Computed values

H at the coincidence interface of Al(111) with Al2-terminated α-Al2O3(0001) (preferred interstitial site, one solute in every 0.83 nm², 3:1 surface cells coincident, 30° twist, Al₂O₃ lattice strained by 2.8% and 2.8%) was studied in DFT-r2SCAN (remark: not checked against measurements; an idealized interface, with no sites tried inside the Al2O3; the interface's composition is only metastable), where its E_seg vs. interstitial solute in bulk Al (E_seg < 0: segregation favored) equals -0.73 eV. H at the Al Σ3 (112)[11̄0] symmetric tilt GB (fcc) (1 solute atom per 0.78 nm²) was studied in DFT-r2SCAN (remark: this method missed its lab check), where its energy change on moving the solute from an interstitial site in bulk Al to the most stable segregation site equals -0.34 eV.